First-principles data

compound, space group, method, formation energy [eV/atom]
Sr2YScPt4Zn2, "C222, No. 21", r²SCAN+SOC, -0.91